DFT results

MoN8Ti7 in #160 was studied in r2SCAN meta-GGA, where its formation energy equals -1.75 eV/atom.
Within r2SCAN+rVV10, K5Na2Sr2Te3 in #164 is found to have a formation energy of -0.89 eV/atom.
GeScTe3 in #11 was studied in r2SCAN+D4, where its formation energy equals -0.68 eV/atom.
Within HSE06 hybrid DFT, GeSbTe3 in #148 is found to have a formation energy of -0.11 eV/atom.
Within r2SCAN meta-GGA, Ba3InP3 in #62 is found to have a formation energy of -1.15 eV/atom.
Within r2SCAN+U, Cr3Fe2Li4O16V3 in #8 is found to have a formation energy of -2.26 eV/atom.
Within r2SCAN meta-GGA, BeSiP2 in P-4m2 is found to have a formation energy of -0.45 eV/atom.
WB2S4 in P3 was studied in r2SCAN+rVV10, where its formation energy equals -0.65 eV/atom.
Within r2SCAN+rVV10, Cu3Cd6In3Sn2S14 in P1 is found to have a formation energy of -0.65 eV/atom.
Within r2SCAN meta-GGA, Ga12P6Rb4Sb4Zn in #217 is found to have a formation energy of -0.40 eV/atom.
PbBrF in P4/nmm was studied in r2SCAN meta-GGA, where its formation energy equals -1.86 eV/atom.
Within r2SCAN meta-GGA, ScHf2Pt3SnGeBi in Imm2 is found to have a formation energy of -1.05 eV/atom.